HSE03 gives an YbMg2Sb2(0001) slab [#164] (7.4 Å slab) (remark: 4f levels left out) a calculated smallest valence-to-conduction band gap at the same k-point of 2.123 eV. revTPSS predicts that a neutral missing As atom (next to 4 Al) in In2Al3As5 [#8] (supercell of 30 atoms) (remark: doubtful: the moment doesn't fit the electron count, so bands are partly filled on this k-mesh) has a calculated largest eigenvalue gap in the neighborhood of the Fermi level of 0.222 eV and a calculated HOMO-LUMO energy gap ΔE_HL of 0.000 eV. In experiments on TaC (phase not stated), the mean surface energy is 1.29 J/m² (1373 K). PET-MAD-S 1.6 (machine-learned potential) gives the (001) surface of rock-salt TaC [Fm-3m] (11.2 Å film) a surface energy of 1.49 J/m^2. HSE06@PBE gives a neutral missing C atom (next to 2 Ge and 1 Sn) in a sheet of SnGeC2 (supercell of 32 atoms) an EA of 3.69 eV. HSE06 predicts that Ag2TaSbO6 [#148] has a calculated E_g of 3.27 eV. PBE gives a neutral Li-on-Be antisite defect in Be2Li [#227] (supercell of 48 atoms) an average outward breathing displacement of the defect's nearest neighbours of 0.100 Å and a displacement d_max of the most displaced host atom of 0.126 Å. r2SCAN gives a (100) film of Fe4Ni (about 12 Å thick ({211} on the underlying cubic axes), with Ru for the outermost Fe) an average DOS within approximately ±0.2 eV of the Fermi level of 0.738 states/eV per atom, a spin polarization around the Fermi energy of -42.29 % and a largest atomic spin magnetic moment of 2.988 μB. LDA gives SeS3 [#229] (remark: doubtful: the cell and its end members may not have kept one structure) a mixing energy relative to S and Se in the Pm-3m structure of 15.89 meV atom⁻¹. r2SCAN gives Sb substituting for Te (site 1 of 5) in Cd2Hg2ZnTe5 [#160] (6.67% Sb-doped) an a-axis lattice constant of 4.569 Å, a unit-cell edge length c of 56.15 Å, a doped-site bond distance d_avg, averaged over the 4 nearest neighbours of 2.666 Å and a volume change per atom of -0.490 %. PBE gives a neutral missing Al atom (site 1 of 2) in ScGaAl2O6 [#146] (40-atom cell, chemical potentials of the pure elements) a formation enthalpy of 12.02 eV. In the lab, unstrained AlN (adamantine, P63mc) shows a band gap of 6.2 eV (300 K). PBE gives wurtzite AlN [P63mc] (under +1% of biaxial strain in the (0001) plane) a calculated largest eigenvalue gap in the neighborhood of the Fermi level of 4.135 eV and a calculated HOMO-LUMO energy gap ΔE_HL of 4.135 eV. PBE+D3(BJ) predicts that ZrTiN2Cl2 [#10] has an a-axis lattice constant of 6.026 Å, a b lattice parameter of 3.490 Å, a unit-cell edge length c of 9.306 Å, a theoretical density of 4.138 g/cm³, an average distance from each atom to its closest neighbor of 2.229 Å and an angle between the a and c axes of the conventional cell of 102.5 degrees. LDA predicts that I substituting for S (next to 3 Cu and 1 Ga) in CuGaS2 [Cm] (under -1% of biaxial strain in the (10-10) plane, 1 in 16) has an average DOS within approximately ±0.4 eV of the Fermi level of 0.165 states/eV per atom. PBE gives a lanthanum nickel borocarbide(100) slab [#139] (5.7 Å slab) an average distance from each atom to its closest neighbor of 1.862 Å, a geometric slab thickness excluding atomic radii of 3.987 Å and a minimum interatomic distance of 1.462 Å. LDA predicts that a film with its surfaces parallel to the (10-10) planes of tantalum hemicarbide (~8 Å thick) has an average DOS within approximately ±0.2 eV of the Fermi level of 0.835 states/eV per atom. PBEsol predicts that a TaSiC2(11-20) slab [#186] (8.0 Å slab) has an average DOS within approximately ±0.2 eV of the Fermi level of 0.321 states/eV per atom. PBEsol gives Pb substituting for Nb in TiNbCN [#123] (sublattice concentration 1/8) an a-axis lattice constant of 3.105 Å, a unit-cell edge length c of 4.363 Å, a doped-site bond distance d_avg, averaged over the 6 nearest neighbours of 2.266 Å and a volume change per atom of 2.788 %. PBEsol gives the neutral F self-interstitial in CaSrF4 [#166] (supercell of 24 atoms) a calculated largest eigenvalue gap in the neighborhood of the Fermi level of 6.552 eV and a calculated HOMO-LUMO energy gap ΔE_HL of 0.332 eV. r2SCAN predicts that N substituting for O (site 2 of 6) in Ga3AlO6 [#8] (sublattice concentration 1/18) (remark: doubtful: it includes the strain energy of another functional's geometry) has a substitution energy E_sub of 4.34 eV. r2SCAN gives Hf substituting for vanadium (site 3 of 3) in Bi3V3N8 [#6] (sublattice concentration 1/6) a substitution energy E_sub of -0.45 eV. optB88-vdW predicts that a neutral missing O atom (site 2 of 4) in BST50 [#38] (supercell of 30 atoms) (remark: doubtful: the moment doesn't fit the electron count, so bands are partly filled on this k-mesh) has a net spin magnetization integrated over the cell of 1.681 μB and a largest atomic spin magnetic moment of 0.351 μB. PET-OMAD-S (machine-learned potential) predicts that Ag2TlInI4 [I422] has a ΔH_f of -0.46 eV atom⁻¹. PBE+D3(BJ) predicts that InGaSe2 [#164] has a harmonic average of the effective mass of holes over crystal directions of 0.138 m_e, a modulus of rigidity (Hill average) of 16.02 GPa, a Young's modulus E in the Hill approximation of 40.39 GPa, an elastic stiffness constant C11 of 73.91 GPa and an elastic stiffness constant C12 of 22.39 GPa. RPBE predicts that an antifluorite lithium sulphide(110) slab [#225] (8.1 Å slab) has an ionization potential (IP) of 5.14 eV. PBEsol predicts that a SnSi5(100) slab [#119] (H-capped slab of thickness 5.9 Å) has an ionization potential (IP) of 4.55 eV. PET-OMAD-S (machine-learned potential) predicts that sodium bismuth sulfide [#166] has an atomic volume of 23.5 Å^3/atom. PBEsol gives a neutral missing Al atom in Ti3AlN4 [#156] (32-atom cell, chemical potentials of the pure elements) a formation enthalpy of 2.71 eV. HSE06 gives a neutral O interstitial in LaYH6O6 [P-6] (28-atom cell) a calculated largest eigenvalue gap in the neighborhood of the Fermi level of 6.035 eV and a calculated HOMO-LUMO energy gap ΔE_HL of 6.035 eV. SevenNet-0 (machine-learned potential) predicts that Ni2GeSi [Pmn21] has an incompressibility of 148 GPa. PBEsol predicts that a D022 VNi3(100) slab (3.5 Å slab) has an average distance from each atom to its closest neighbor of 2.337 Å, a geometric slab thickness excluding atomic radii of 1.789 Å and a minimum interatomic distance of 2.310 Å. PBEsol predicts that Fe2Ni3 [C2/m] has a ΔH_f of -0.03 eV atom⁻¹. PBEsol predicts that Ba2SnPbTi4O12 [#38] (remark: doubtful: it includes the strain energy of another functional's geometry) has a ΔH_f of -2.75 eV atom⁻¹.